Calculated properties

formula & space group & case & functional & remark & result \\
\hline
potassium tetrafluorobromate (KBrF$_{4}$) & I4/mcm & neutral interstitial F ($\mathrm{F_{i}}$), 24-atom cell & DFT-PBEsol & - & theoretical maximum bandgap in the neighbourhood of the Fermi energy 3.144 eV; theoretical ε(lowest unoccupied) − ε(highest occupied) 0.086 eV \\
rhombohedral Bi2Se3 & R-3m & Pt substituting for Bi, 1 in 14 & optB86b-vdW & doubtful: it includes the strain energy of another functional's geometry & energy of substitution 1.43 eV \\
CaYS$_{2}$ & P6$_{3}$/mmc & - & DFT-PBEsol & - & lowest zone-centre optic mode frequency (negative when imaginary) 73.13 cm-1 \\
NbCo$_{2}$(10-10) slab & P6$_{3}$/mmc & 12.2 Å film & DFT-PBEsol & - & work function 4.31 eV \\
ordered Hg$_{0.5}$Cd$_{0.5}$S$_{0.5}$Te$_{0.5}$ & R3m & neutral Cd antisite on the Hg site ($\mathrm{Cd_{Hg}}$), 28-atom cell & DFT-HSE06 & - & theoretical ε(lowest unoccupied) − ε(highest occupied) 0.156 eV \\
Pt$_{2}$AgGa$_{2}$ & P4/mbm & - & DFT-r2SCAN & - & lattice parameter a 7.476 Å; c 2.819 Å; density 13.44 g/cm3; average nearest-neighbor distance ⟨d$_{NN}$⟩ 2.609 Å; minimum distance between any two atoms 2.557 Å \\
Fe$_{2}$Co$_{3}$Ni$_{2}$ & R3m & - & DFT-r2SCAN & - & net spin moment 1.77 Bohr magnetons per atom \\
ordered K$_{0.5}$Na$_{0.5}$SnCl$_{3}$ & R3 & neutral Sn monovacancy ($\mathrm{V_{Sn}}$) (3-fold site), 30-atom cell, from the pure elements & DFT-HSE06 & - & formation enthalpy 1.34 eV \\
ordered Ga$_{0.75}$Al$_{0.25}$Sb & I222 & - & DFT-PBEsol & - & average DOS within approximately ±0.4 eV of the Fermi level 0.386 states/eV per atom \\
Sr$_{4}$Ca$_{3}$ & I4/mmm & - & PET-MAD-S 1.6 (machine-learned potential) & doubtful: it relaxed to a cell whose proportions differ from the given one's by over 8% & Voigt–Reuss–Hill shear modulus 7.12 GPa; Young's modulus (Voigt–Reuss–Hill average) 18.19 GPa; c$_{11}$ 16.96 GPa; c$_{12}$ 10.17 GPa; c$_{13}$ 12.95 GPa; c$_{33}$ 17.17 GPa \\
Al2BAs3 & Imm2 & (010) surface, 11.4 Å film & HISS+SOC & - & electron affinity 3.76 eV \\
La$_{2}$RhSn$_{4}$(110) slab & Amm2 & 4.8 Å film & DFT-r2SCAN & - & average DOS within approximately ±0.2 eV of the Fermi level 0.546 states/eV per atom \\
Pb$_{3}$CdSeTe$_{3}$(010) slab & Cm & 8.8 Å film & DFT-PBEsol & - & E$_{vac}$ − E$_{VBM}$ 4.68 eV \\
MgCd3S3Se & Pmmm & - & MACE-MPA-0 (machine-learned potential) & - & volume per atom 20.9 Å³ per atom \\
MgIn$_{2}$S$_{2}$Te$_{2}$ & C2 & - & DFT-HSE06 & - & volume per atom 31.0 Å³ per atom \\
ordered CuIn$_{0.5}$Al$_{0.5}$S$_{0.5}$Se$_{1.5}$ & P1 & neutral interstitial Xe atom ($\mathrm{Xe_{i}}$), 40-atom cell, from the pure elements & r²SCAN+rVV10 & doubtful: it includes the strain energy of another functional's geometry & formation enthalpy 4.43 eV \\
SrPb2O2Cl2 & C2/m & sheet, 2 layers & DFT (LDA) & - & electron effective mass m* 0.55 m₀ \\
V4InGaC2 & P-6m2 & (11-20) surface, 7.4 Å film & r²SCAN+rVV10 & - & work function 3.92 eV \\
Ca2ScBiO6 & P21/c & Sn substituting for Bi, 1 in 4 & r²SCAN+D3(BJ) & - & energy of substitution -0.72 eV \\
BiSb3S3Te3 & - & Ge substituting for Bi in a sheet, 1 in 4 & DFT-PBEsol & - & work function 5.15 eV \\
IrCo5 & P-62m & (10-10) surface, 15.1 Å film & DFT-HSE06 & - & net spin moment 1.76 Bohr magnetons per atom \\
Sb3AsS6 & - & sheet & TASK & doubtful & E$_{vac}$ − E$_{VBM}$ 5.50 eV \\
CaFe2SiP & I4mm & - & DFT-r2SCAN & - & average DOS within approximately ±0.4 eV of the Fermi level 0.705 states/eV per atom \\
Ti$_{3}$ZnAl & C2/c & - & HISS & - & average DOS within approximately ±0.4 eV of the Fermi level 0.610 states/eV per atom \\